Simulation summary

PBEsol on HSE06 geometries run on diamond cubic silicon (Fd-3m), Mg substitutional, charge 0, spin 1, about C3v symmetry, nucleus: Si with 3 Si at 2.33 Å and 1 Mg at 2.49 Å, 4.18 Å from the atom with the most spin (remark: rough, as it's sensitive to the k-mesh; the isotropic part lacks core polarization) finished: isotropic ²⁹Si hyperfine coupling a = 3.95 MHz, axial ²⁹Si hyperfine coupling b (A∥ = a + 2b) = 0.44 MHz
DFT-HSE06 run on α-quartz silica (P3221), F-F pair (F(i)–F(i)), charge -1, spin 1/2, about C1 symmetry, nucleus: Si with 4 O at 1.60 to 1.63 Å, 3.44 Å from the atom with the most spin (remark: this charge is never the stable one; HSE06, which gave the structure, may spread the hole too far; the isotropic part lacks core polarization) finished: isotropic ²⁹Si hyperfine coupling a = 14.1 MHz, axial ²⁹Si hyperfine coupling b (A∥ = a + 2b) = -0.90 MHz
PBEsol on HSE06 geometries run on 4H-silicon carbide, H-Cl pair (H(i)–Cl(C)), 4H polytype, charge +1, spin 1/2, on the quasi-cubic site of C, about C1 symmetry, nucleus: Si with 4 C at 1.87 to 1.90 Å, 3.31 Å from the atom with the most spin (remark: the isotropic part lacks core polarization) finished: isotropic ²⁹Si hyperfine coupling a = -62.9 MHz, axial ²⁹Si hyperfine coupling b (A∥ = a + 2b) = -2.22 MHz
DFT-HSE06 run on beta-silicon nitride, N-on-Si antisite defect, charge 0, spin 1/2, about C1 symmetry, nucleus: Si with 4 N at 1.71 to 1.79 Å, 2.8 Å from the atom with the most spin (remark: the isotropic part lacks core polarization) finished: isotropic ²⁹Si hyperfine coupling a = -16.1 MHz, axial ²⁹Si hyperfine coupling b (A∥ = a + 2b) = -1.78 MHz